Calculated properties

orthorhombic SrPtSbAs [Amm2, orthorhombic] was studied in PET-OMat-S (machine-learned potential) (remark: doubtful: the cell and its end members may not have kept one structure), where its SrPtAs2–SrPtSb2 mixing energy (Cmcm endmembers as reference) equals 26.15 meV/atom.

Within DFT (r2SCAN), orthorhombic Sr2Pt2Sb3As [Amm2, orthorhombic] (remark: doubtful: the cell and its end members may not have kept one structure) is found to have a SrPtAs2–SrPtSb2 mixing energy (Cmcm endmembers as reference) of -4.237 meV/atom.